Computed values

formula, symmetry, theory, result, expt.
tetragonal CoZn3, "I4/mmm, #139", DFT (r2SCAN), density 8.37 g/cm³; cohesive energy 2.31 eV/atom; states at Fermi level 0.136 per eV per atom, -
cubic SnTe3O8, "Ia-3, #206", DFT (r2SCAN), density 5.86 g/cm³; energy above competing phases -17 meV/atom; cohesive energy 4.01 eV/atom, "density 6.04 g/cm³ (cubic, calculated from lattice parameter, X-ray density)"
hexagonal BaGaAlO4, "P63, #173", DFT (r2SCAN), density 4.62 g/cm³; energy above competing phases 10 meV/atom; cohesive energy 5.69 eV/atom, -
rhombohedral InCr(BO3)2, "R-3, #148", r²SCAN+U, density 4.94 g/cm³; energy above competing phases -1 meV/atom, -
tetragonal Rb4CaP, "P4/nmm, #129", DFT (r2SCAN), density 1.81 g/cm³; energy above competing phases 15 meV/atom; cohesive energy 1.88 eV/atom; states at Fermi level 0.37 per eV per atom, -
tetragonal Y2PtIn8, "P4/mmm, #123", DFT (r2SCAN), density 8.19 g/cm³; energy above competing phases 11 meV/atom; cohesive energy 3.55 eV/atom; states at Fermi level 0.37 per eV per atom, -
monoclinic Ge4Te3Se, "P2/c, #13", r²SCAN+rVV10, density 6.04 g/cm³; energy above competing phases 60 meV/atom; cohesive energy 3.36 eV/atom, -
tetragonal Ta6Nb4O7, "P4/mmm, #123", DFT (r2SCAN), density 11.54 g/cm³; energy above competing phases 42 meV/atom; cohesive energy 7.27 eV/atom; states at Fermi level 0.33 per eV per atom, -
monoclinic Hg3SeS2, "C2, #5", DFT (r2SCAN), density 7.84 g/cm³; energy above competing phases 3 meV/atom; cohesive energy 1.87 eV/atom, -
hexagonal YRu3B2, "P6/mmm, #191", DFT (PBEsol), density 8.91 g/cm³; energy above competing phases -8 meV/atom; states at Fermi level 0.58 per eV per atom, -
orthorhombic CaLa3Rh4O14, "Pmna, #53", DFT (r2SCAN), density 6.50 g/cm³; energy above competing phases 16 meV/atom; cohesive energy 5.55 eV/atom; states at Fermi level 0.18 per eV per atom, -
orthorhombic Ca2Ir2Ge, "Immm, #71", DFT (r2SCAN), density 8.75 g/cm³; cohesive energy 5.10 eV/atom; states at Fermi level 0.54 per eV per atom, -